Calculated properties

Compound	Case	Theory	Remark	ΔEB(Ga 1s, initial state) with respect to the pristine-film Ga average [eV]	Defect-induced initial-state shift in the Ga 1s binding energy of the same atom [eV]
low-density a-InGaZnO4 (ρ = 5.53 g/cm³)	Ga atom (with a share of the trapped electrons; neighbours O at 1.87 and 2.03 Å; nearest metal Zn at 2.53 Å; 3.81 Å from the defect) at interstitial H (charge -1; as a hydroxyl; nearest metals Ga at 2.2 Å, Zn at 2.4 Å, In at 2.7 Å, Ga at 2.8 Å and Zn at 2.9 Å)	r²SCAN	not checked against measurements; a learned potential made the glass; metals trap two of the electrons, and in HSE06 such forms are almost never as stable as charge +1; includes a lasting rearrangement of the glass; without the cell's charged background, about 0.2 eV higher per unit of positive charge; with the core hole its sign may differ	0.71	0.17